First-principles data

Hf4AlN3 (P63/mmc), +1% equibiaxial strain in (0001)
functional: PET-MAD-S 1.6 (machine-learned potential)
strain energy per atom: 2.640 meV/atom
mean in-plane stress σ∥ (positive = tensile): 3.120 GPa

zinc-blende InP (F-43m), -2.25% uniaxial strain along [110]
functional: DFT-r2SCAN
strain energy per atom: 3.967 meV/atom
uniaxial normal stress (compression negative): -2.191 GPa

G-phase Zr6Co7Al16, uniaxial strain ∥ [001]: +1%, transverse dimensions constant
functional: PET-MAD-S 1.6 (machine-learned potential)
strain energy per atom: 0.918 meV/atom
uniaxial normal stress (compression negative): 1.932 GPa

Ag5CuSn2 (Pm), +3% equibiaxial strain in (001)
functional: DFT-PBE
strain energy per atom: 8.800 meV/atom

tungsten(VI) oxide (WO3) (Im-3), under +3.6% shear between [001] and [110]
functional: PET-OMat-S (machine-learned potential)
strain energy per atom: 4.443 meV/atom
shear component of the stress tensor: 2.501 GPa

Ge2STe (Cm), uniaxial [100] strain of +2.4%
functional: rev-vdW-DF2
strain energy per atom: 1.346 meV/atom
uniaxial normal stress (compression negative): 0.682 GPa

InGa6AlN8 (Cm), -1.5% uniaxial strain along [100]
functional: PET-OMAD-S (machine-learned potential)
strain energy per atom: 2.361 meV/atom
uniaxial normal stress (compression negative): -4.275 GPa

In5As4Sb (I-4m2), under +1.5% shear between [100] and [001]
functional: GFN1-xTB (tight binding)
strain energy per atom: -6.276 meV/atom
shear component of the stress tensor: 0.091 GPa

BiSbTe3, 2D sheet, under an in-plane biaxial strain of +0.5%
functional: DFT (LDA)
strain energy per atom: 0.335 meV/atom
average in-plane stress (tensile positive): 0.386 N/m

ScIn2AlO6 (Cm), uniaxial [100] strain of -0.5%
functional: MACE-MPA-0 (machine-learned potential)
strain energy per atom: 0.117 meV/atom
uniaxial normal stress (compression negative): -0.580 GPa

Ba6GeN2Te (P-6m2), +1% equibiaxial strain in (0001)
functional: PET-MAD-S 1.6 (machine-learned potential)
strain energy per atom: 1.362 meV/atom
mean in-plane stress σ∥ (positive = tensile): 0.660 GPa

GeSi3O8 (C2), -2.4% uniaxial strain along [100], other dimensions held
functional: rigid-ion Morse (force field)
strain energy per atom: 1.176 meV/atom
uniaxial normal stress (compression negative): -1.074 GPa

InAl3O6 (R32), -2% equibiaxial strain in (0001)
functional: PET-OMAD-S+D3(BJ) (machine-learned potential)
strain energy per atom: 11.72 meV/atom
mean in-plane stress σ∥ (positive = tensile): -10.31 GPa

MnFeNi6 (P4/mmm), +1% equibiaxial strain in (100)
functional: PET-OMat-S (machine-learned potential)
strain energy per atom: 1.519 meV/atom
mean in-plane stress σ∥ (positive = tensile): 2.147 GPa

HfTiSi4 (Amm2), uniaxial strain ∥ [100]: +1.5%, transverse dimensions constant
functional: PET-OMat-S (machine-learned potential)
strain energy per atom: 2.760 meV/atom
uniaxial normal stress (compression negative): 3.755 GPa

Si3Sn (P-4m2), +1.6% biaxial strain in the (001) plane
functional: GFN1-xTB (tight binding)
strain energy per atom: 3.573 meV/atom
mean in-plane stress σ∥ (positive = tensile): 1.475 GPa

SnSi3C4 (P-43m), uniaxial [111] strain of -0.8%
functional: MACE-MPA-0 (machine-learned potential)
strain energy per atom: 0.823 meV/atom
uniaxial normal stress (compression negative): -2.797 GPa

heptascandium decachloride (Sc7Cl10) (C2/m), -1% equibiaxial strain in (001)
functional: SevenNet-l3i5 (machine-learned potential)
strain energy per atom: 0.701 meV/atom
mean in-plane stress σ∥ (positive = tensile): -0.425 GPa

TaNbS2Se2, 2D sheet, under an in-plane biaxial strain of +1.6%
functional: PET-MAD-S 1.6 (machine-learned potential)
strain energy per atom: 4.129 meV/atom
average in-plane stress (tensile positive): 1.223 N/m

8H-SiC (P63mc), -1.5% biaxial strain in the (0001) plane
functional: CHGNet 0.3.0 (machine-learned potential)
strain energy per atom: 4.724 meV/atom
mean in-plane stress σ∥ (positive = tensile): -5.460 GPa

SmMn2Si2 (I4/mmm), -1% equibiaxial strain in (001)
functional: MACE-MPA-0 (machine-learned potential)
strain energy per atom: 1.879 meV/atom
mean in-plane stress σ∥ (positive = tensile): -1.861 GPa

Ti3GeO8 (Cm), -3% equibiaxial strain in (100)
functional: rigid-ion Morse (force field)
strain energy per atom: 20.64 meV/atom
mean in-plane stress σ∥ (positive = tensile): -9.728 GPa

InGaS2 (P-6m2), uniaxial [0001] strain of -3%
functional: PBE+D3(BJ)
strain energy per atom: 3.201 meV/atom
uniaxial normal stress (compression negative): -1.421 GPa

TiS2 (P-3m1), +3% biaxial strain in the (0001) plane, other dimensions held
functional: PBE+D3(BJ)
strain energy per atom: 15.63 meV/atom
mean in-plane stress σ∥ (positive = tensile): 4.746 GPa